First-principles data

Cu1 Ir1 Ni1 S4 in Imma, Nb substituting for Ir, on 1 of 4 sublattice sites; HSEsol (remark: doubtful: the cells may be in different spin or electronic states, so their differences needn't come from the stated change); density of states within about 0.4 eV of the Fermi level: 0.227 states/eV per atom
H4 Hf4 I4 Se1 Te3 in R3m; PBE0-1/3 (remark: doubtful: it includes the strain energy of another functional's geometry); energy of mixing from HfTeHI and HfSeHI in the R3m structure: 0.941 meV/atom
C2 Ta1 Zr1 in P3m1, Hf substituting for Ta (site 2 of 3), on 1 of 9 sublattice sites; SG4; density of states within about 0.4 eV of the Fermi level: 0.264 states/eV per atom
As1 F5 Fr2 O1 (100) in I4mm, 12.7-Å-thick slab; SCAN; calculated band gap: 3.86 eV
F6 Mn1 Na1 Rb2 in I4/mmm, Zn substituting for Mn, on 1 of 4 sublattice sites; PBEsol+DMFT; largest lasting moment of a d shell in the paramagnet: 3.893 μB; largest instantaneous moment of a d shell: 3.950 μB
Mg2 Ti1 Zr2 in I4/mmm; DFT (PBEsol); density of states within about 0.4 eV of the Fermi level: 0.746 states/eV per atom
Co3 In2 Ni3 in Amm2, neutral In-on-Ni antisite defect (site 1 of 2), supercell size: 32 atoms; DFT (PBEsol) (remark: doubtful); net spin moment of the cell: 16.23 μB
Cd4 Hg1 S2 Se3 (11-20) in R3m, 8.5-Å-thick slab; DFT (PBEsol); surface energy: 0.31 J/m2
rocksalt TaC in Fm-3m, Pt substituting for Ta, on 1 of 16 sublattice sites; r²SCAN+SOC; density of states within about 0.4 eV of the Fermi level: 0.336 states/eV per atom
Al3 As3 In1 P1 (11-20) in P3m1, 8.1-Å-thick slab; hybrid DFT (HSE06); electron affinity: 3.55 eV
Zr5Mo in P4/mmm, (101) surface, 9.5 Å film; DFT-LDA; density of states within about 0.2 eV of the Fermi level: 1.523 states/eV per atom
SrSnS3 in R-3, (11-20) surface, 10.2 Å film; r²SCAN+rVV10; electron affinity: 4.59 eV